First-principles data

chalcopyrite silver indium sulfide in I-42d, tetragonal was studied in the study of doping limits (r2SCAN+rVV10, against HSE06's band edges), where its EF − EV at the p-type doping limit equals 0.09 eV and its EC − EF at the n-type doping limit equals -0.075 eV.

Within the study of doping limits (r2SCAN+rVV10, against HSE06's band edges), YAlSe₃ in P2₁/c, monoclinic is found to have an EF − EV at the p-type doping limit of 0.36 eV and an EC − EF at the n-type doping limit of 0.185 eV.

Ga₂GeTe in I-42d, tetragonal was studied in the study of doping limits (r2SCAN+rVV10, against HSE06's band edges), where its EF − EV at the p-type doping limit equals -0.18 eV and its EC − EF at the n-type doping limit equals 0.41 eV.

Within the study of doping limits (r2SCAN, against HSE06's band edges), Sr₂SnO₄ (strontium orthostannate) in P4₂/ncm, tetragonal is found to have an EF − EV at the p-type doping limit of 0.95 eV.

Ba3As4 in Fdd2 was studied in the study of doping limits (r2SCAN+rVV10, against HSE06's band edges), where its EF − EV at the p-type doping limit equals -0.27 eV and its EC − EF at the n-type doping limit equals -0.55 eV.

Within the study of doping limits (r2SCAN, against HSE06's band edges), CaAl2P2 in R-3m is found to have an EF − EV at the p-type doping limit of -1.08 eV and an EC − EF at the n-type doping limit of -0.118 eV.

Y₂CSe in P6₃/mmc, hexagonal was studied in the study of doping limits (r2SCAN+rVV10, against HSE06's band edges), where its EF − EV at the p-type doping limit equals 0.30 eV, its EC − EF at the n-type doping limit equals -1.26 eV and its larger of the doping-limit offsets EC − E_lim(n) and E_lim(p) − EV equals 0.30 eV.

Bi₂CdO₄ in I4₁/amd, tetragonal was studied in the study of doping limits (r2SCAN, against HSE06's band edges), where its EF − EV at the p-type doping limit equals 1.74 eV and its EC − EF at the n-type doping limit equals 1.04 eV.